According to MS-B86bl, the (001) face of VMo intermetallic [P4/nmm, tetragonal] (slab thickness = 12.2 Å) (remark: doubtful: the cells may differ in a second way, such as a distortion that only some of them made, so their differences needn't come from the stated change) has a density of states within about 0.2 eV of the Fermi level of 1.286 states/eV per atom.
At the HSE06 level, Heusler InAu₂Th (remark: doubtful) shows a density of states within about 0.2 eV of the Fermi level of 0.337 states/eV per atom and a mean Fermi velocity of 10.64 10⁵ m/s.